Compound	Space group	Case	Functional	Remark	Result
Pb₅SiC₂	R3m, rhombohedral	-	DFT-HSE06	-	volume 25.0 Å³ per atom
TiVC	P4/nmm, tetragonal	on the lattice of TiVN	DFT-r2SCAN	-	resistivity times mean free path, ρλ (along c) 10.30 10⁻¹⁶ Ω m²
CsTl₂NbTe₄	I4̄2m, tetragonal	-	LAK	doubtful	electron effective mass 0.97 electron masses
MoGeAs	P4/nmm, tetragonal	-	DFT (LDA)	-	density of states within about 0.2 eV of the Fermi level 0.788 states/eV per atom
BaSc₂O₂	I4/mmm, tetragonal	-	DFT-r2SCAN	-	formation energy -2.44 eV per atom
HfZrSnS6	Cm	+1% biaxial strain in the (001) plane	PET-MAD-S 1.6+D3(BJ) (machine-learned potential)	-	energy relative to the unstrained cell 2.000 meV/atom; mean in-plane stress, positive in tension 1.434 GPa
Zn₄SnSb	P4/mmm, tetragonal	-	revTPSS	-	formation energy 0.18 eV per atom
Zn₆S₃SeTe₂	P3m1, trigonal	-	Stillinger-Weber (force field)	-	volume 23.3 Å³ per atom
Ga₄N₂PAs	R3m, rhombohedral	-	DFT-HSE06	-	density of states within about 0.2 eV of the Fermi level 0.058 states/eV per atom
Cs₂H₂FI₃	Fmm2, orthorhombic	-	optB88-vdW	without LO-TO splitting	highest zone-center phonon 2758 cm⁻¹
antiperovskite K₃AuO	-	-	DFT-PBEsol	-	formation energy -0.70 eV per atom
Be₂SnGeP₂As₂	C2, monoclinic	-	HSE03	-	longitudinal speed of sound in a polycrystal 5.899 km/s; transverse speed of sound in a polycrystal 3.578 km/s; elastic Debye temperature 435.4 K
Hf2V3Cu	R-3m	-	DFT-PBEsol	-	elastic constant C33 296.4 GPa; elastic constant C44 76.54 GPa; Drude plasma energy (mean over directions) 3.697 eV; Drude plasma energy (in the basal plane) 3.841 eV; Drude plasma energy (along c) 3.391 eV; resistivity times mean free path, ρλ (mean over directions) 10.39 10⁻¹⁶ Ω m²
LiHSe	Ama2	-	DFT-r2SCAN	-	formation energy -0.74 eV per atom
In₂Ga₂S₃Te	Cm, monoclinic	-	SCAN+rVV10	-	volume 26.0 Å³ per atom
otavite (CdCO3)	R-3c	at 4.5 GPa	PET-OMAD-S (machine-learned potential)	-	shear modulus (Hill average) 38.27 GPa; Young's modulus (Hill average) 103.9 GPa; elastic constant C11 221.5 GPa; elastic constant C12 122.4 GPa; elastic constant C13 96.64 GPa; elastic constant C33 113.1 GPa